Simulation summary

Calculations on O interstitial near the amorphous ZrO2/amorphous Al2O3 interface (2.7 Å deep in the a-ZrO2 layer measured from interface 1, with bonds to 1 Al and 1 O when charged +2, and to 3 Al when charged -2) with hybrid DFT (HSE06) (remark: one site in one model; its depth differs with its charge) yield a M_tot (spin) for charge state -1 of 1 μ_B, a shortest bond length of the O atom, to Al, charge state -1 of 1.816 Å, an IAO-based partial atomic charge on O at total charge -1 of -0.65 e and a Hirshfeld spin population of the most spin-polarized atom, O, charge state -1 of 0.55 μ_B. Calculations on an O atom (neighbours Ga at 1.84 Å (which has 4 O), Ga at 1.87 Å (4 O), In at 2.17 Å (5 O); 2.86 Å from the defect) at an O vacancy (charge +2; the missing O was bonded to 2 Ga and 1 Zn; nearest metals Zn at 2.2 Å, In at 2.5 Å, Ga at 2.7 Å, Ga at 3.0 Å and Zn at 3.2 Å) in non-crystalline In–Ga–Zn oxide with [In]:[Ga]:[Zn] = 2:3:1 with HSE06 on r2SCAN geometries (remark: such values missed their lab check; a learned potential made the glass) yield a nuclear quadrupole coupling constant C_Q of ¹⁷O of 5.52 MHz and a quadrupolar asymmetry parameter ηQ of 0.39. With collision-limit rate theory on ωB97M-V//ωB97X-D3(BJ), we obtain for the vapor-phase conversion of RhH(PF3)3 into RhH2(SiHCl2)(PF3)3 via SiH2Cl2 oxidative addition (remark: this method missed its lab check on rates; no saddle was found, and the real rate may be far lower; may be far slower at low pressure) an upper-bound log₁₀[k∞(100 °C)/(cm³ molec⁻¹ s⁻¹)] of -9.6, an upper-bound log₁₀[k∞(200 °C)/(cm³ molec⁻¹ s⁻¹)] of -9.6, an upper-bound log₁₀[k∞(300 °C)/(cm³ molec⁻¹ s⁻¹)] of -9.5 and an upper-bound log₁₀[k∞(400 °C)/(cm³ molec⁻¹ s⁻¹)] of -9.5. Calculations on a Ge dangling bond (backed by three O) with added F near the interface of GeO2 on Ge(111) (5.9 Å into the amorphous GeO2 from interface 2) with HISS (remark: one site in one model; its depth differs with its charge; the site was built around H, so may be tight; a lower structure may be missing; not checked against measurements) yield an energy of the passivation reaction with respect to free F2 molecules, for a Fermi level at the center of the Ge bandgap (negative values exothermic) of -4.74 eV and a reaction energy ΔE of defect + HF → passivated defect + 1/2 H2 (Fermi level at Ge midgap, negative when exothermic) of -1.70 eV. Calculations on cobalt on the zirconium site (Co_Zr) in m-zirconia (charge -2, spin 3/2, about C1 symmetry, nucleus: O with 2 Zr at 1.99 to 2.07 Å and 1 Co at 2.10 Å, 2.1 Å from the atom with the most spin) with r2SCAN on HSE06 geometries (remark: in a test radical the isotropic part was over 25% off the all-electron value) yield a ¹⁷O A_iso of -13.9 MHz and an anisotropic ¹⁷O hyperfine coupling constant b (A∥ = a + 2b) of -2.54 MHz. Calculations on an ordered monolayer of the carboxylic acid C8H8O2 (R-COOH → RCOO* + H*, R = benzyl, H* on a surface anion) on clean wurtzite ZnO(10-10) (surface density 2.39 molecules per nm², 2 in each cell) with BEEF-vdW on rev-vdW-DF2 geometries (remark: not checked against measurements) yield an energy of reaction per attached molecule starting from the unfunctionalised substrate and the gas (negative if downhill) of -2.49 eV. Calculations on the reaction CoCp(CO)2* → CoCp(CO)* + CO* on Co/Si-terminated CoSi(100) precovered with 6.4 Cl per nm² (surface cell area 1.56 nm²) with harmonic transition-state theory on RPBE//rev-vdW-DF2 (remark: the barrier may be too high, as the path starts above the reactants' lowest state; any barrier to entering the layer is left out; may be too fast, as any rise to the separated fragments isn't counted) yield a log10(sr) at 300 °C, with sr the reactive sticking coefficient without blocking by the layer of -25.8. Calculations on interstitial F in V2N in P-31m (most stable site, F next to 6 V and 8 N, F taken from F2 gas) with DFT (r2SCAN) (remark: not checked against measurements) yield an energy of solution ΔE_sol (ZPE not included) of -0.70 eV and a zero-point-corrected energy of solution ΔE_sol of -0.68 eV. Calculations on a fluorine interstitial neighboring a silicon vacancy (F_i–V_Si) in 4H-silicon carbide in P6_3mc (global-minimum configuration found for each charge state) with hybrid DFT (HSE06) (remark: the spin is unsure; its two charges lie on unlike sites or axes; not checked against measurements) yield an ε(-1/-2) − E_VBM at ΔV/V = -1.5% (hydrostatic) of 2.614 eV, an ε(-1/-2) − E_VBM at ΔV/V = +1.5% (hydrostatic) of 2.537 eV, an ε(-1/-2) − E_VBM at -2% biaxial (001) strain of 2.472 eV, an ε(-1/-2) − E_VBM at +2% biaxial (001) strain of 2.439 eV, an ε(-1/-2) − E_VBM for the lowest-energy orientation under [100] uniaxial stress at -1% strain of 2.530 eV and an ε(-1/-2) − E_VBM for the lowest-energy orientation under [100] uniaxial stress at +1% strain of 2.537 eV. With RPBE on rescaled r2SCAN geometries, we obtain for the substitutional-interstitial V-O pair (V on the Cu site) in copper in Fm-3m (supercell size: 108 sites) (remark: not checked against measurements; only an order of magnitude, with no vibrational entropy) a log₁₀ K_pair at 100 °C (dilute-limit equilibrium ratio of pair concentration to the product of isolated-solute concentrations, all per host atom) of 15.2 and a log₁₀ K_pair at 400 °C (dilute-limit equilibrium ratio of pair concentration to the product of isolated-solute concentrations, all per host atom) of 8.8. With HSE06 (relaxed in HSE06), we obtain for oxygen interstitial defect in a-In-Zn-O, In/Zn = 1/3 (site hosting a peroxo group at defect charge 0, one O having Zn neighbors at 1.98 and 2.00 Å, its partner Zn at 1.99 Å and In at 2.14 Å) (remark: a learned potential made the glass; not checked against measurements, and a related check on crystals missed; the RPA puts such levels lower in energy; one site in one model; includes a lasting rearrangement of the glass) a transition level (0/−2) below Ec of 0.56 eV. Calculations on a Zr atom (bonded to 4 O at 2.20 to 2.29 Å and 1 N at 2.27 Å; bonded to the added N; 2.4 Å into the orthorhombic Hf0.5Zr0.5O2 from the electrode's outer plane that the polarization points towards) at interstitial N (1.4 Å outside the electrode's outer plane that the polarization points towards) in a stack of TiN(111)/Hf0.5Zr0.5O2/TiN(111) heterostructure with an orthorhombic Hf0.5Zr0.5O2 layer with r2SCAN ΔSCF (remark: atoms' shifts narrowly missed their lab check; one small model of the interface; the stack's own moments are left out; without the defect, a final state screened by an electron from the metal, up to 1 eV under the poorly screened one; a final state screened by an electron from the metal, up to 1 eV under the poorly screened one) yield a change in the same atom's Zr 3d binding energy on introducing the defect of 0.37 eV. With DFT (r2SCAN), we obtain for scandium on the gallium site neighboring boron on the gallium site (Sc_Ga–B_Ga) in gallium nitride (charge +1, Cs symmetry, local vibrational mode: the highest of 8, mainly a stretch of N-B) a change in harmonic wavenumber when the defect's boron-11 atom is replaced by boron-10 of 32.9 cm^-1 and a ν_harm(¹⁵N) − ν_harm(¹⁴N) for substitution of one N at a distance of 1.49 Å from the defect B of -8.6 cm^-1. Calculations on an O atom (bonded to 2 In and 2 Zn; 3.25 Å from the defect) at interstitial H (charge -1; as H on metal; nearest metals Zn at 1.6 Å, Zn at 1.7 Å, In at 3.1 Å, In at 3.4 Å and Zn at 3.4 Å) in amorphous In-Ga-Zn oxide (In:Ga:Zn = 5:1:6) with DFT (r2SCAN) (remark: such values missed their lab check; a learned potential made the glass; usually not the lowest form at this charge; includes a lasting rearrangement of the glass) yield a nuclear quadrupole coupling constant C_Q of ¹⁷O of 2.70 MHz and a quadrupolar asymmetry parameter ηQ of 0.35. With HSE06 ΔSCF, we obtain for a C atom (bonded to 1 H at 1.09 Å and 3 Si at 1.85 to 1.86 Å; bonded to the added H; 3.9 Å into the 4H-SiC from the interface at the Si face (0001) of 4H-SiC) at a Si vacancy with added 2 H (charge -2; 3.4 Å into the 4H-SiC from the interface at the Si face (0001) of 4H-SiC) in a stack of SiO2 on the polar faces of 4H-SiC (remark: atoms' shifts narrowly missed their lab check; one small model of the interface) a change in the same atom's C 1s binding energy on introducing the defect of -1.01 eV. Calculations on SiOC(CF3)(CHC(CF3)(O)) on the (100) surface of rhodium with rev-vdW-DF2 yield a maximum C-F bond length within the adsorbate of 1.38 Å.